1. clean vicinal Si(001)-2×1 with rebonded SB steps, reaction GeH4(g) → GeH3* + H* (dissociative adsorption) at two neighbouring rebonded atoms at a step's foot (bare Si and bare Si), 4.73 nm² cell: transition-state theory on rev-vdW-DF2//r2SCAN+rVV10 (remark: r2SCAN+rVV10 missed its lab check on barriers; other bonds change too; the steps were kept buckled, though a level form with spins is lower in some methods) log10 of the rate constant of crossing the barrier in s⁻¹ (from the adsorbed state, 400 °C) 10.6, log10 of the rate constant of crossing the barrier in s⁻¹ (from the adsorbed state, 600 °C) 10.9, log10 of the rate constant of crossing the barrier in s⁻¹ (from the adsorbed state, 800 °C) 11.1, log10 of the rate constant of crossing the barrier in s⁻¹ (from the adsorbed state, 1000 °C) 11.3
2. a-SiO2 (4.1 OH/nm²), reaction [C2H3O2]* + Ru(EtCp)2 → EtCp* + [C2H3O2]Ru(EtCp) (Ru(EtCp)2 = bis(ethylcyclopentadienyl)ruthenium) at a full inhibitor layer of acetic acid (bound by AcOH + OH* → C2H3O2* + H2O; 3.4 per nm²), 1.45 nm² cell: r2SCAN+rVV10 (remark: not checked against measurements; one patch of a glass that a learned potential made; the slab has a lower form) reaction energy (from the separated reactants to the adsorbed products) 1.90 eV, reaction energy (from the separated reactants to the separated products) 3.01 eV
3. Si27C18O45H54 model of organosilicate glass (SiCOH) with a methyl-to-silicon ratio of 2:3, one He atom, at one cell's lowest site, centred 3 Å from the nearest atom of the undisturbed glass, closest contact He to H 3.01 Å: r2SCAN+rVV10 (remark: not checked against measurements; the glass is a bond-switching model) solution energy (from the free gas, negative if bound) -0.04 eV, zero-point correction to the solution energy 0.01 eV
4. gaseous YH2⁺, singlet, cation of: yttrium dihydride: ωB97X-D3(BJ) Hirshfeld charge on the Y atom 1.38 e, Hirshfeld charge on each H atom -0.19 e